V_O–H complex near the a-La2O3/a-SiO2 interface, 6.1 Å into the amorphous La2O3 from interface 1 / r²SCAN (remark: one site in one model; a nearby site is lower; a lower state of another sort isn't counted; a lower structure may be missing; the passivant doesn't stay bonded at the defect; binding against interstitial H probably comes from the glass's unlike sites, not an attraction; its depth differs with its charge; includes a wider rearrangement of the stack; not checked against measurements) / H dissociation energy to interstitial H 5.5 Å into a-La2O3, E_F at mid-gap of a-La2O3: 0.24 eV
scandium-doped Hf0.75Zr0.25O2 in the polar Pca2_1 phase, Sc on 12.5% of cation sites with compensating V_O on 3.12% of O sites, stress-free, one quasi-random Hf21Zr7Sc4O62 cell / GGA-PBEsol (remark: not checked against measurements) / isotropic aggregate bulk modulus, (K_V + K_R)/2: 207 GPa / G_H: 87 GPa
tetragonal (P42/nmc) Hf0.5Zr0.5O2 with Al on 3.12% of the cation sites and H on 1.56% of the anion sites, stress-free, one quasi-random Zr16Hf15AlO63H cell / r2SCAN+rVV10 / effective coordination number of oxygen: 3.2 / average length of bonds to O: 2.127 Å / effective coordination number of hydrogen: 2.7 / average length of bonds to H: 2.083 Å
HBr* on bixbyite Y2O3(111) fluorinated to 9.3 F per nm², coverage 0.52 per nm², intact / r2SCAN+rVV10 (remark: not checked against measurements; partly dissociated, with a bond stretched by over 18%; one of several forms of this termination; at best metastable, as a reacted form is lower in r2SCAN+rVV10; a bond of the surface opens) / E_ads (negative for stable adsorption): -0.57 eV
amorphous ternary oxide containing gallium and zinc in a mole ratio of 1 to 1, O atom (bonded to 2 Ga and 1 Zn; to 2 Ga and 2 Zn without the defect; 2.72 Å from the defect) at an O vacancy (charge 0; the missing O was bonded to 4 Zn; nearest metals Zn at 1.8 Å, Zn at 1.8 Å, Zn at 1.9 Å, Zn at 3.0 Å and Ga at 3.3 Å) / LAK on r2SCAN geometries (remark: such values missed their lab check; a learned potential made the glass) / electric quadrupole coupling constant C_Q of the O-17 nucleus: -3.24 MHz
aqueous cleavage of the Si-O bond of Si(OH)3-OH by water (helped by ethylenediamine), 3 further explicit waters, etchant at 1 mol/L, associative path / PBE0-D3(BJ)/SMD//B3LYP-D4 (remark: this method missed its lab check) / Gibbs free energy of the reactant complex relative to the separated reactants at 25 °C: -5.5 kJ mol⁻¹ / ΔG at 25 °C from the separated reactants to the first transition state (Si–O bond formation with hydrogen transfer): 49.3 kJ mol⁻¹ / Gibbs energy of the addition intermediate at 25 °C measured from the isolated reactants: 32.3 kJ mol⁻¹ / Gibbs free energy of TS2 (Si–O bond cleavage with 2 H transfers) relative to the separated reactants at 25 °C: 50.4 kJ mol⁻¹ / Gibbs free energy change from the separated reactants to the product complex at 25 °C: -7.3 kJ mol⁻¹
a shorted capacitor of wurtzite Al0.67Sc0.33N (0001) between Mo(110) electrodes, 8 cation planes thick, ordered alloy with zigzag chains of the rarer cation, bcc Mo strained to fit the film, abrupt single-domain model, with Sc in place of all the outermost cations at its top interface, at the top electrode / PBEsol on r2SCAN+rVV10 geometries (remark: the same calculation in r2SCAN+rVV10 missed its lab check; carriers spilled into the film in r2SCAN+rVV10, so barriers and fields reflect a pinned band edge, not the interface; includes any change in the interface's bonding) / switching-induced shift of the electron injection barrier (P away from minus toward the electrode): -2.38 eV
Si32P4O74 model of phosphosilicate glass with one phosphorus atom per eight silicon atoms, reaction P-O + CH3OH → P-OCH3 + H-O of one molecule with one P-O bond, at one 1.56 Å bond picked as typical, with the attacked P bonded to 4 O, and the leaving O to 1 P and 1 Si at an angle of 144° to the bond / r2SCAN+rVV10 (remark: this method missed its lab check on reaction energies; the glass is a bond-switching model) / reaction Gibbs energy at 25 °C and 1 bar partial pressure of each gas: 0.49 eV / reaction Gibbs energy at 400 °C and 1 bar partial pressure of each gas: 1.18 eV / reaction Gibbs energy at 900 °C and 1 bar partial pressure of each gas: 2.06 eV
hexagonal La2O3 (#164), defect pair of a La vacancy and Ge on the La site, charge -2 / r²SCAN (remark: such values missed their lab check) / O 1s E_B(defective) − E_B(pristine) in the initial-state picture for an atom 1.3 Å from the defect centre: 0.17 eV / O 1s E_B(defective) − E_B(pristine) in the initial-state picture for an atom 1.9 Å from the defect centre: 0.52 eV / O 1s core-electron binding energy shift ΔCEBE referenced to defect-free bulk (initial-state model, mean of 2 atoms at a distance of 2.9 Å from the defect centre): 0.65 eV / O 1s core-electron binding energy shift ΔCEBE referenced to defect-free bulk (initial-state model, mean of 2 atoms at a distance of 3.1 Å from the defect centre): -0.56 eV / initial-state O 1s BE shift vs. pristine bulk (one atom at 3.6 Å from the defect center, lower-valued of 2 distinct environments there): -0.49 eV / initial-state chemical shift of the oxygen 1s binding energy, referenced to the perfect lattice, for the atom with the higher value of 2 distinct kinds lying 3.6 Å from the centre of the defect: -0.42 eV
C replacing O, plus added H, near the interface of an amorphous Al2O3 layer on amorphous In3GaZn2O8, 2.3 Å into the amorphous In3GaZn2O8 from interface 1 / r²SCAN (remark: one site in one model; includes a wider rearrangement of the stack; an unsure charge correction; the passivant doesn't stay bonded at the defect; its depth differs with its charge; not checked against measurements) / H dissociation energy to interstitial H 5.3 Å into a-In3GaZn2O8, E_F at the VBM of a-In3GaZn2O8: -0.65 eV / H dissociation energy to interstitial H 5.3 Å into a-In3GaZn2O8, E_F at mid-gap of a-In3GaZn2O8: -0.65 eV / E_B, positive when bound, relative to interstitial H 5.3 Å deep in amorphous In3GaZn2O8, E_F = E_CBM of amorphous In3GaZn2O8: -0.65 eV
wurtzite GaN (P63mc), Al on Ga's site next to Zn on Ga's site, charge 0, spin 1/2, about C1 symmetry, nucleus: N with 3 Ga at 1.91 to 1.95 Å and 1 Zn at 1.98 Å, 3.34 Å from the atom with the most spin / PBEsol on HSE06 geometries / isotropic part of the nitrogen-14 hyperfine tensor: 1.09 MHz / ¹⁴N dipolar HFCC A_dip (A∥ = A_iso + 2A_dip): 2.37 MHz / spin-up minus spin-down electron count in the atom's Voronoi cell: 0.046 electrons
amorphous In-Ga-Zn-O (In:Ga:Zn = 3:1:1), In atom (bonded to 4 O and 1 H; to 5 O without the defect; 2.11 Å from the defect) at an O vacancy holding one H (charge -1; as H on metal; the missing O was bonded to 4 In; nearest metals In at 2.2 Å, In at 2.3 Å, In at 2.5 Å, In at 2.6 Å and Ga at 3.5 Å) / r²SCAN (remark: such values missed their lab check, which had only other elements; a learned potential made the glass; it may ionize in a larger cell; metals trap two of the electrons, and in HSE06 such forms are almost never as stable as charge +1) / ¹¹⁵In NQCC (C_Q): -295 MHz / asymmetry parameter η of the electric field gradient tensor: 0.75
additional cobalt atom in the amorphous La2Hf2O7 matrix, charge +3, Fermi level at mid-gap, mean over cells' lowest sites / PBEsol on r2SCAN geometries (remark: not checked against measurements; a learned potential made the glass; the glass settled further in some cells) / dissolution energy relative to bulk Co: 2.38 eV / dissolution energy with respect to a free Co atom: -3.44 eV
amorphous ternary oxide containing indium and zinc in a mole ratio of 5 to 1, O atom (bonded to 3 In and 1 Zn; 3.44 Å from the defect) at interstitial H (charge +1; as a hydroxyl; nearest metals In at 2.6 Å, In at 2.7 Å, In at 2.8 Å, In at 2.9 Å and In at 3.0 Å) / r²SCAN (remark: such values missed their lab check; a learned potential made the glass) / electric quadrupole coupling constant C_Q of the O-17 nucleus: 2.95 MHz / asymmetry parameter η of the electric field gradient tensor: 0.61
amorphous Ga-Zn oxide (Ga:Zn = 1:5), O atom (bonded to 1 Ga and 3 Zn at 1.84 to 2.11 Å), defect-free, quenched sample 3 / r²SCAN (remark: such values missed their lab check; a learned potential made the glass) / electric quadrupole coupling constant C_Q of the O-17 nucleus: 2.40 MHz / asymmetry parameter η of the electric field gradient tensor: 0.69
hydroxylated monoclinic HfO2(-111) with terminal and bridging OH densities of 2.3 and 2.3 nm⁻² respectively, band of the C-C stretch of CH3 bonded to C (2 modes per cell) at the reacting site after the step O-H* + AlEt3 → O-AlEt2* + C2H6, 1.3 nm² cell / GGA-PBEsol (remark: not checked against measurements; the product may have lower forms; rough, from few k-points) / IR intensity per cell summed over both in-plane directions: 40 km/mol
amorphous form of HfF4, reaction Hf(NMe2)2* + F* + HNMe2(g) → Hf(NMe2)3* + HF(g) at a top Hf atom (originally bonded to 6 F), 1.39 nm² cell / HSE06-D3(BJ)//r2SCAN+rVV10 (remark: not checked against measurements; a state may be metastable; one site of one small amorphous model) / ΔE of ligand uptake: 1.13 eV
reactant complex of the gas-phase abstraction Ni(tmeda)Cl2 + O → Ni(CH3N(CH2)CH2CH2N(CH3)CH3)Cl2 + OH, triplet; tmeda: tetramethylethylenediamine / ωB97X-D3(BJ) (remark: spin-contaminated) / relative entropy at 298 K and 1 bar (vs. separated reactants): -150.0 J/(mol K) / Ni–O distance for the extra bond between the two reactants: 1.73 Å / Ni-O Mayer bond order (extra bond between the reactants): 1.06 / Σq_Hirshfeld (atoms of reactant 1): 0.21 e / total spin population on the atoms of the first reactant: 1.08
substitutional Sc at the Mo site 2.4 Å below the Si-terminated Mo3Si(110) surface / rev-vdW-DF2 / height of the scandium atom over the uppermost atoms of the pristine surface: -2.37 Å / off-site displacement of Sc: 0.04 Å / minimum Sc–Mo interatomic distance: 2.50 Å / minimum Sc–Si interatomic distance: 2.58 Å / q_Bader(Sc): 1.18 e / largest atomic displacement in the host lattice: 0.11 Å
cubic GaSb (#216), P substituting for Sb at the Sb core of a 90° Shockley partial, Burgers vector 1/6⟨112⟩, line along ⟨110⟩, glide plane (111), core structure: glide set, with the double-period reconstruction, one defect per 17.3 Å of line / HSE06 on r2SCAN geometries (remark: not checked against measurements; an electronic state is unsure) / ground-state charge of the core-segregated defect with E_F at the middle of the band gap: 0.00 e / lowest-formation-energy charge state in the bulk crystal, E_F at midgap: 0.00 e
rupture of the silicon–oxygen bond of the low-k organosilicate model compound Si(CH3)(OH)2-OSiH3 by the HF2⁻ anion in an aqueous medium, 2 further explicit waters, etchant at 1 mol/L, associative path / ωB97M-V/SMD//B3LYP-D4 (remark: this method missed its lab check) / contribution of the gas-phase electronic energy to Δ‡G at T = 25 °C: -65.3 kJ mol⁻¹ / implicit-solvent correction to the activation free energy at 25 °C: 58.9 kJ mol⁻¹ / zero-point component ΔE_ZPE of the Gibbs activation energy at 25 °C: 10.5 kJ mol⁻¹ / thermal enthalpy component of the free energy barrier at 25 °C: -0.5 kJ mol⁻¹ / entropy term (-TΔS) of the free energy barrier at 25 °C: 51.2 kJ mol⁻¹
a-InGaZnO4 model prepared by cooling at 3 K/ps, O atom (bonded to 1 In and 2 Ga; to 2 In and 2 Ga without the defect; 3.31 Å from the defect) at an O vacancy (charge +2; the missing O was bonded to 3 Ga; nearest metals Ga at 1.6 Å, Ga at 2.1 Å, Ga at 2.7 Å, Ga at 2.7 Å and In at 3.2 Å) / LAK on r2SCAN geometries (remark: such values missed their lab check; a learned potential made the glass; includes a lasting rearrangement of the glass) / electric quadrupole coupling constant C_Q of the O-17 nucleus: 3.15 MHz
the aqueous equilibrium [MoO2(C3H3O4)2(H2O)] ⇌ [MoO2(C3H2O4)(C3H3O4)(H2O)]⁻ + H⁺, ligand, in any protonation state: malonate / ωB97M-V/SMD//B3LYP-D4 with 12 explicit outer waters (remark: this method missed its lab check; the method's mean absolute error on like measurements is 1.6 log units; a species often fell apart among outer waters) / pKa (25 °C): 3.4 / standard reaction free energy ΔG° at 25 °C: 19.4 kJ mol⁻¹
OH-terminated SiO2(101) (α-cristobalite, single silanols, 4.9 OH nm⁻²), etch step (*O)ZrF3 + H2O(g) → *OH + ZrF3(OH)(g) (H2O breaking the last Zr-O back bond; once the site has reacted with 2 HF; Zr in place of the reacting Si atom; the site also has a dative bond to *OH), 1.63 nm² cell / r2SCAN+rVV10 / new O-H bond length in the product: 0.96 Å
Zr (P63/mmc), La migration by the vacancy mechanism, on Zr's site, paired with a vacancy of Zr / RPBE on r2SCAN geometries (remark: not checked against measurements) / activation energy for migration in three dimensions: 0.83 eV / highest saddle-point energy for solute jumps, relative to the most stable solute–vacancy pair: 0.83 eV / E_b(solute–vacancy), with E_b > 0 for attraction: 0.41 eV
bare β-Si3N4(0001), reaction Ti(NMe2)4 → Ti(NMe2)3* + NMe2* (dissociative adsorption), 1.50 nm² cell / r2SCAN+rVV10 / highest occupied level of the slab relative to the vacuum level before the reaction: -6.21 eV / slab LUMO energy relative to vacuum before the reaction step: -3.34 eV / change in outward dipole moment per cell from the initial surface to the transition state: 1.72 e Å
bare Ge(100), with buckled dimers (p(2×2)), band of the wag of CH2 bonded to C and N (mixed with the umbrella of CH3 bonded to C; 4 modes per cell) at the reacting site after the step Hf(NEtMe)4 → Hf(NEtMe)3* + NEtMe*, 1.3 nm² cell / rev-vdW-DF2 (remark: not checked against measurements; the product may have lower forms) / infrared intensity I_⊥ (per cell, field perpendicular to the surface plane): 4.4 km/mol
single Sc dopant replacing a host atom 4.6 Å under the W(100) surface / rev-vdW-DF2 / height of the scandium atom over the uppermost atoms of the pristine surface: -4.63 Å / off-site displacement of Sc: 0.01 Å / minimum Sc–W interatomic distance: 2.76 Å / q_Bader(Sc): 1.22 e / largest atomic displacement in the host lattice: 0.05 Å
zinc-blende GaAs (F-43m), N on As's site next to a vacancy of Ga, in its lowest form at each charge / r²SCAN / charge-state transition level (2-/3-) referenced to the VBM: 0.51 eV / rate of change with pressure of E_T − E_V for the (-2/-3) level: 2 meV/GPa / pressure dependence of the (-2/-3) level depth below E_C, d(E_C − E_T)/dP: 108 meV/GPa
the aqueous cleavage of the Si-O bond of SiH(GeH3)2-OH (a cluster model of SiGe) by HF, 3 further explicit waters, etchant at 1 mol/L, associative path / ωB97M-V/SMD//B3LYP-D4 (remark: this method missed its lab check) / contribution of the gas-phase electronic energy to Δ‡G at T = 25 °C: 37.2 kJ mol⁻¹ / implicit-solvent correction to the activation free energy at 25 °C: -38.3 kJ mol⁻¹ / zero-point component ΔE_ZPE of the Gibbs activation energy at 25 °C: 4.1 kJ mol⁻¹ / thermal enthalpy component of the free energy barrier at 25 °C: -2.8 kJ mol⁻¹ / entropy term (-TΔS) of the free energy barrier at 25 °C: 57.2 kJ mol⁻¹
clean Si0.5Ge0.5(100)-p(2×2) with buckled dimers, Si atom (bonded to 2 H and 2 I) of intact adsorbed SiH2I2, coverage 0.82 per nm² / r2SCAN on r2SCAN+rVV10 geometries (remark: one random arrangement of the alloy; at best metastable, as a reacted form is lower) / ground-state q_Bader(Si): 2.30 e
gas-phase ligand exchange Ru(Me-amd)2(CO)2 + SiH2I2 → Ru(Me-amd)I(CO)2 + SiH2IN(C(CH3)(NCH3))(CH3), Me-amd: N,N'-dimethylacetamidinate / PBE0-D3(BJ)//ωB97X-D3(BJ) (ωB97X-V for some structures) (remark: not checked against measurements) / 298 K reaction enthalpy: -14.4 kJ mol⁻¹